DFT results

Q: What does DD-r²SCAN give for a Sc dopant on a Zn site in ZnSe (in its lowest form at each charge) (remark: not checked against measurements)?
A: The isotropic elastic dipole in charge state +1 with the Fermi level at the VBM (positive for lattice expansion) is 6.1 eV.

Q: What does DFT (r2SCAN) give for interstitial Ge in zinc-blende AlAs in F-43m (in the lowest form on its migration path) (remark: not checked against measurements)?
A: The isotropic elastic dipole in charge state +2 with the Fermi level at the VBM (positive for lattice expansion) is 7.5 eV.